Calculated properties

With r²SCAN, we obtain for AlBaBr6 (Fm-3m) a formation energy of -1.5 eV/atom.

Calculations on In5Pd (P4/mmm) (uniaxially strained by +0.75% along [110]) with PET-OMat-S (machine-learned potential) yield a volume per atom of 27 A^3/atom.

Calculations on Co6GaAl5 (Cmmm) (+0.5% biaxial strain in the (001) plane) with GGA-PBEsol yield a volume per atom of 11 A^3/atom.

Calculations on Al3InP2SbAs (Cm) (+2% biaxial (100) strain at constant perpendicular cell length) with GGA-PBEsol yield a m_h* (harmonic average over directions) of 0.208 m₀, a ΔE vs. the undeformed cell of 9.295 meV per atom and a ⟨σ_∥⟩ (tension positive) of 3.082 GPa.

Calculations on Zn3HgCdSe5 (Imm2) with PBEsol+D3 yield a m_h* (harmonic average over directions) of 0.148 m₀.

Calculations on ZrNb2Ti3Ge2Si (Amm2) (+1.2% biaxial strain in the (010) plane) with r²SCAN yield a theoretical band gap of 0.0 eV.

With SevenNet-0 (machine-learned potential), we obtain for AgNi2Fe (P4/mmm) (remark: doubtful: it relaxed to a cell whose proportions differ from the given one's by over 8%) a lowest zone-center optical phonon frequency (negative if imaginary) of 103.9 cm-1.

Calculations on TaNb (I41/amd) with r2SCAN+SOC yield a theoretical band gap of 0.0 eV.

With HSE, we obtain for Co2B3 (P63/mmc) an electronic density of states near the Fermi level (within about 0.2 eV) of 0.349 states/eV per atom.

With GGA-PBEsol, we obtain for Pt2Al (Pnma) (-2.4% biaxial strain in the (010) plane) an electronic density of states near the Fermi level (within about 0.4 eV) of 0.373 states/eV per atom, a ΔE vs. the undeformed cell of 16.60 meV per atom and a ⟨σ_∥⟩ (tension positive) of -8.094 GPa.

With HSE, we obtain for minium (red lead) a theoretical band gap of 2.1 eV. In experiments on it, the band gap is 2.14 eV (red lead).

Calculations on C20H20S2 (P-1) with r2SCAN+D3(BJ) yield a maximum first-shell bond length around hydrogen of 1.095 Å.

With r2SCAN+D3(BJ), we obtain for TlRb2Cl5 (I4mm) (lattice fixed to that of Cs2TlCl5) a median photon energy of the optical transitions of 9.190 eV.

With PET-OMat-S (machine-learned potential), we obtain for ScInSe2 (P4/mmm) an elastic stiffness coefficient c44 of 11.37 GPa, a Hill-averaged Poisson ratio of 0.343, a longitudinal wave speed c_L in a polycrystal of 3.893 km s⁻¹, a transverse elastic wave velocity in the polycrystal of 1.905 km s⁻¹ and a Debye temperature from elastic constants of 220.6 K.

With r²SCAN, we obtain for Cd2Mn2SSe3 (P1) (+1.2% uniaxial strain along [001]) a maximum first-shell bond length around sulfur of 2.561 Å and a mean lateral strain ε_lat of -0.436 %.

Calculations on Th4N2Bi2SO (C222) with GGA-PBEsol yield a volume per atom of 23 A^3/atom.